cubic ordered Ga0.75Al0.25P (space group P-43m), point defect Si_Al, chemically ordered alloy, growth conditions giving the lowest formation energy, Δμ(Si) = 0 eV, Δμ(Al) = -1.13 eV with respect to elemental Si and Al | r²SCAN with HSE06 band edges + a hydrogenic model with r²SCAN's band mass (remark: not checked against measurements) | formation energy with Fermi level at valence band top (charge 0): 1.22 eV
bare tetragonal SrTiO3(001), TiO2-ended, ordered monolayer of the sulfonic acid C18H38O3S (R-SO3H → RSO3* + H*, R = octadecyl, H* on a surface anion), areal density 3.3 nm⁻², 1-molecule supercell | r²SCAN+rVV10 on rev-vdW-DF2 geometries (remark: not checked against measurements) | reaction energy per molecule (from the uncoated surface and the gas, negative if favourable): -4.49 eV